DFT (PBEsol) gives the (10-10) facet of ordered CuIn0.5Al0.5O2 [P-3m1, No. 164] (8.0 Å film) an ionization potential of 4.9 eV.

rev-vdW-DF2 gives a freestanding sheet of W2MoS6 [Cm, No. 8] (3 layers) (remark: doubtful) an ionization potential of 5.5 eV.

DFT (PBEsol) gives the (100) facet of In3P2As [Imm2, No. 44] (8.4 Å film) an ionization potential of 5.1 eV.

HSE06 hybrid DFT predicts that a freestanding sheet of ZrSnS4 [P2/m, No. 10] (4 layers) has an ionization potential of 7.0 eV.

DFT-LDA gives a sheet of SiSSe (remark: doubtful) an ionization potential of 6.1 eV.

PBE+D3 gives a freestanding sheet of alpha-dibismuth triselenide (3 layers) an ionization potential of 5.6 eV.

DFT (PBEsol) predicts that the (110) facet of HfSnS4 [Imma, No. 74] (10.3 Å film) has an ionization potential of 6.2 eV.

DFT (PBE) predicts that the (110) facet of HgTe (mercury(II) telluride) [F-43m, No. 216] (14.0 Å film) has an ionization potential of 4.8 eV. Experiment gives HgTe (F-43m) an ionisation energy of 5.5 eV (photoelectric threshold).